Within LAK + Boltzmann transport, F-adsorbed hcp Ru(0001) surface with one F adatom per surface cell (101 Å² surface supercell) (remark: the same calculation in r2SCAN missed its lab check) is found to have a 1 - p (0 for a specular surface) of 0.154, a resistivity increase due to surface scattering times film thickness, per surface, for thick films of 1.10 μΩ cm nm, a diffuse scattering cross-section per defect, σ_diff of 12.0 Å² and a rise in ρd above the clean-surface value, normalised to one defect per nm² of 0.86 μΩ cm nm.